DFT results

1. OH adsorbed on bare Ti(0001), coverage 0.84 per nm², reacted: split into O (on Ti) and H (on Ti), 1 O-H bond opened: vdW-DF2 (remark: the same calculation in r2SCAN+rVV10 missed its lab check; other products may be lower) reactive adsorption energy from the gas (negative if exothermic) -6.99 eV
2. Ga₂O₃ in the amorphous state, Ga atom (neighbours O at 1.89, 1.94, 1.95 and 2.05 Å; H at 1.62 Å; nearest metal Ga at 2.73 Å; 1.62 Å from the defect) at interstitial H (charge -1; as H on metal; nearest metals Ga at 1.6 Å, Ga at 2.0 Å, Ga at 2.7 Å, Ga at 2.8 Å and Ga at 3.2 Å): r2SCAN (remark: not checked against measurements; a learned potential made the glass; usually not the lowest form at this charge; without the cell's charged background, about 0.2 eV higher per unit of positive charge; with the core hole its sign may differ) initial-state Ga 1s binding-energy shift (relative to its element's mean in the defect-free film) 0.01 eV, initial-state Ga 1s binding-energy shift (relative to the same atom without the defect) 0.10 eV
3. amorphous In-Ga oxide (In:Ga = 1:5), Ga atom (bonded to 5 O; 3.82 Å from the defect) at an O vacancy holding one H (charge -1; as H on metal; the missing O was bonded to 3 Ga; nearest metals Ga at 1.8 Å, Ga at 1.9 Å, Ga at 2.2 Å, Ga at 3.3 Å and Ga at 3.9 Å): r2SCAN (remark: such values missed their lab check; a learned potential made the glass; metals trap two of the electrons, and in HSE06 such forms are almost never as stable as charge +1) quadrupole coupling C_Q of ⁷¹Ga -9.8 MHz, field-gradient asymmetry η 0.77
4. O₃ adsorbed on germanium (100)-(2×1) terminated with one Cl per dimer atom, coverage 0.78 per nm², reacted: split into 3 × O (on Ge), 2 O-O bonds opened: RPBE-D3//r²SCAN+rVV10 (remark: not checked against measurements; other products may be lower) reactive adsorption energy from the gas (negative if exothermic) -7.34 eV
5. cubic gallium(III) arsenide, O atom occupying an As lattice site (O_As), q = -1, O relaxed off-site, no electron–phonon scattering, defect density 1e20 cm⁻³: HSE06 (partly with r²SCAN force constants) + T-matrix and Boltzmann transport (remark: the same calculation in r2SCAN missed its lab check on dopants that give free carriers; the defect's scattering is probably a little low; from a small supercell, whose images affect the defect strongly) mean phonon-defect scattering rate (0.5 THz) 0.66 ns⁻¹, mean phonon-defect scattering rate (1 THz) 49 ns⁻¹, mean phonon-defect scattering rate (1.5 THz) 58 ns⁻¹, mean phonon-defect scattering rate (2 THz) 46 ns⁻¹, mean phonon-defect scattering rate (3 THz) 97 ns⁻¹, mean phonon-defect scattering rate (4 THz) 66 ns⁻¹
6. wurtzite-structure AlN containing 16.7 at.% zinc and 16.7 at.% titanium relative to total cations, film orientation (0001), -1% biaxial strain, Al₃₂Zn₈Ti₈N₄₈ simulation cell, one quasi-random structure: r²SCAN+rVV10 (remark: not checked against measurements) longitudinal sound speed along c at open circuit 9.35 km/s
7. surface reaction cyclo[CH₂CH₂CHCHCH](ads) → CpH(ads) + H(ads) on Al₃Ti(110) with Al termination: harmonic transition-state theory on RPBE//rev-vdW-DF2 log10 of the forward rate constant in s⁻¹ (200 °C) 2.5, log10 of the forward rate constant in s⁻¹ (300 °C) 4.4, log10 of the forward rate constant in s⁻¹ (400 °C) 5.7, log10 of the backward rate constant in s⁻¹ (300 °C, per site at unit coverages) 7.9
8. one extra H2O molecule (intact or dissociated into two OH groups) in amorphous In-Ga-Zn-O (In:Ga:Zn = 1:4:1), at a site beside a void where it rests at charge 0 as two hydroxyls, with O bonded to In at 2.10 Å, In at 2.20 Å, and O bonded to Zn at 1.97 Å, In at 2.16 Å, Fermi level at the conduction band minimum, against water vapour: HSE06 (remark: a learned potential made the glass; not checked against measurements, and a related check on crystals missed; without dispersion; one site in one model) formation energy (charge 0) -0.95 eV